Computed values

DFT (r2SCAN) predicts that Si-site Ta in β-silicon nitride (net magnetization 0 μB (q = -1), 1 μB (q = -2)) (remark: the spin is unsure; this method missed its lab check) has a (-/2-) defect level above the top of the valence band of 4.48 eV and a (-/2-) defect level below the bottom of the conduction band of 0.51 eV.
Experiment gives Ge (Fd-3m) a defect level below the conduction band of 0.201 eV (for Ti, double acceptor, -/2-, substitutional, enthalpy corrected for capture barrier, DLTS) and a defect level below the conduction band of 0.228 eV (for Ti, double acceptor, -/2-, substitutional, apparent activation energy, DLTS). hybrid DFT (HSE06) gives a substitutional Ti impurity in germanium (net magnetization 1 μB (q = -1), 2 μB (q = -2), metastable geometry for q = -1) (remark: it has rearranged away from the named sites; a lower state was found; one charge would lose its carrier to a band; this level is far from its measurements) a (-/2-) defect level above the top of the valence band of 0.85 eV and a (-/2-) defect level below the bottom of the conduction band of -0.05 eV.
dielectric-dependent range-separated hybrid r²SCAN gives substitutional defect Cl_S in an unsupported 1T-SnS<sub>2</sub> sheet one monolayer thick (remark: depends on the cell's size; such values missed their lab check) an acceptor ionization energy (0/-) of 3.12 eV, a (0/-) defect level below the bottom of the conduction band of 0.47 eV and a vacuum-aligned ε(0/-1) of -4.91 eV.
DFT (r2SCAN) predicts that O interstitial in amorphous InGaZnO<sub>4</sub> (site whose relaxed q = 0 state is a peroxy group, bonds in Å: first O to Ga 1.88 and Zn 2.07, second O to Zn 2.00 and 2.22) (remark: a learned potential made the glass; not checked against measurements, and a related check on crystals missed; one site in one model; includes a lasting rearrangement of the glass) has a (0/2-) defect level above the top of the valence band of 0.58 eV.
hybrid DFT (HSE06) gives Hf-site Ge in ordered Hf<sub>0.5</sub>Zr<sub>0.5</sub>O<sub>2</sub> (P-1, triclinic) (alloy with an ordered atomic arrangement) (remark: the host's gap may be too narrow) a (0/2-) defect level above the top of the valence band of 3.82 eV and a (0/2-) defect level below the bottom of the conduction band of 1.63 eV.
DD-r²SCAN gives the complex formed by Al-site Li and Al-site Ti in aluminum nitride (most favourable atomic arrangement for each defect charge) (remark: its two charges lie on unlike sites or axes; not checked against measurements) an acceptor ionization energy (0/-) of 1.86 eV, a ∂(ε(0/-1) − E<sub>VBM</sub>)/∂P of -5 meV/GPa and a pressure coefficient of the (0/-1) transition level relative to the conduction band, as depth below the CBM of 49 meV/GPa.
hybrid DFT (HSE06) gives a vacancy of La next to interstitial H in hexagonal La2O3 (P-3m1) (in its lowest form at each charge) (remark: the pair may not be bound; not checked against measurements) a (2-/4-) defect level above the top of the valence band of 4.14 eV.
DD-RSH-CAM gives S-site N in zinc-blende cadmium sulphide (F-43m, cubic) (remark: this method missed its lab check) a (3+/2+) defect level above the top of the valence band of 0.59 eV, a (3+/2+) defect level below the bottom of the conduction band of 2.09 eV, an acceptor ionization energy (0/-) of 1.14 eV and a (0/-) defect level below the bottom of the conduction band of 1.54 eV.
r²SCAN with HSE06 band edges gives a H interstitial defect in magnesium aluminum oxide spinel (remark: a lower state may be missing; the host's gap may be too narrow) a (+/-) defect level above the top of the valence band of 5.07 eV and a (+/-) defect level below the bottom of the conduction band of 2.11 eV.
r²SCAN with HSE06 band edges gives C on F's site in rhombohedral YOF (R-3m) (remark: the host's gap may be too narrow) a (3+/+) defect level above the top of the valence band of 3.13 eV, a (3+/+) defect level below the bottom of the conduction band of 3.51 eV, a (+/-) defect level above the top of the valence band of 3.82 eV, a (+/-) defect level below the bottom of the conduction band of 2.82 eV, a (-/2-) defect level above the top of the valence band of 4.41 eV and a (-/2-) defect level below the bottom of the conduction band of 2.23 eV.
DD-PBE0 on r²SCAN geometries predicts that an extra Al atom in amorphous Si4O5N2 (mean over cells' lowest sites) (remark: not checked against measurements; a learned potential made the glass) has a (3+/+) defect level above the top of the valence band of 1.91 eV.
r²SCAN with HSE06 band edges predicts that Be-site Ta in wurtzite beryllia (remark: spin-orbit coupling matters here, and is left out; less sure for a partly filled d or f shell; an unsure finite-size correction; the host's gap may be too narrow) has a (3+/2+) defect level above the top of the valence band of 3.38 eV, a (3+/2+) defect level below the bottom of the conduction band of 6.18 eV, a (2+/+) defect level above the top of the valence band of 4.47 eV and a (2+/+) defect level below the bottom of the conduction band of 5.09 eV.
r²SCAN+rVV10 gives a vacancy of Sn in free-standing monolayer SnSe (puckered) (remark: such values missed their lab check) a (0/2-) defect level above the top of the valence band of 0.46 eV, a (0/2-) defect level below the bottom of the conduction band of 0.93 eV and a vacuum-aligned ε(0/-2) of -4.20 eV.
DFT (r2SCAN) gives Cu on C's site in C (Fd-3m) (net spin 2 μB at charge +1 and 3 μB at charge 0) (remark: the spin is unsure; this method missed its lab check) a (+/0) defect level above the top of the valence band of 0.54 eV and a donor ionization energy (+/0) of 3.82 eV.
DFT (r2SCAN) predicts that nitrogen substituting for oxygen in amorphous indium gallium oxide with In:Ga = 1:1 (O site with d(O–Ga) = 1.81 Å and d(O–In) = 2.05, 2.21 Å in the defect-free cell) (remark: a learned potential made the glass; not checked against measurements, and a related check on crystals missed; one site in one model) has a (+/-) defect level above the top of the valence band of 0.96 eV.
hybrid DFT (HSE06) predicts that interstitial Ru in GaAl7N8 (Cm) (an ordered alloy) (remark: a lower state may be missing; less sure for a partly filled d or f shell; a charge may not be stable; the host's gap may be too narrow; this method missed its lab check) has a (+/0) defect level above the top of the valence band of 3.69 eV, a donor ionization energy (+/0) of 1.54 eV, an acceptor ionization energy (0/-) of 3.90 eV and a (0/-) defect level below the bottom of the conduction band of 1.33 eV.